## RuTe5 (#65), external pressure of 1.5 GPa
rVV10 results
remark: without LO-TO splitting
highest zone-center phonon frequency: 178 cm⁻¹

## La6Al2O (#225), uniaxial strain ∥ [110]: +0.75%
DFT-r2SCAN results
remark: without LO-TO splitting
highest zone-center phonon frequency: 275 cm⁻¹

## ZnTlAlSe3Te (#1), under biaxial strain of -1.5% in the (001) plane, other dimensions fixed
DFT-r2SCAN results
remark: without LO-TO splitting
highest zone-center phonon frequency: 360 cm⁻¹

## Ti3TaNb2W3Al3 (#44), +2% (001) biaxial strain
DFT-r2SCAN results
remark: without LO-TO splitting
highest zone-center phonon frequency: 338 cm⁻¹

## ZrIrRhIn (#119)
DFT-HSE06 results
remark: without LO-TO splitting
highest zone-center phonon frequency: 217 cm⁻¹

## Co5Si (#65)
DFT-r2SCAN results
remark: doubtful; without LO-TO splitting
highest zone-center phonon frequency: 315 cm⁻¹

## TlNaCdSnS4 (I-4)
DFT-r2SCAN results
remark: without LO-TO splitting
highest zone-center phonon frequency: 350 cm⁻¹

## SrCaNH (R3m)
PET-OMAD-S (machine-learned potential) results
remark: without LO-TO splitting
highest zone-center phonon frequency: 730 cm⁻¹

## Cs2Cd2SSe2 (#12)
DFT-PBEsol results
remark: without LO-TO splitting
highest zone-center phonon frequency: 334 cm⁻¹

## TiCuZnGe (#47)
DFT-PBEsol results
remark: without LO-TO splitting
highest zone-center phonon frequency: 307 cm⁻¹

## ordered ZrMoAl0.75Ga0.25 (#38), -1.2% (001) biaxial strain
DFT-r2SCAN results
remark: without LO-TO splitting
highest zone-center phonon frequency: 372 cm⁻¹

## cubic zirconium carbide
DFT-r2SCAN results
remark: without LO-TO splitting
highest zone-center phonon frequency: 406 cm⁻¹
experimental value: zone-centre TO phonon = 13 THz (zone-centre optical mode, TO and LO not distinguished)